PBE run on Al4Co3 (C2/m) finished: density = 4.742 g/cm^3, ⟨dNN⟩ = 2.404 Å, cell length a = 11.26 Å, cell parameter along the b axis = 3.908 Å, c = 4.805 Å, angle β between the conventional lattice vectors a and c = 109.4 °
MACE-MPA-0 (machine-learned potential) run on FeLiN (P63mc), uniaxially strained by +1.5% along [0001], zero transverse strain (remark: doubtful: it relaxed to a cell whose proportions differ from the given one's by over 8%) finished: strain energy = 0.705 meV/atom, axial stress under uniaxial loading (tensile positive) = 1.396 GPa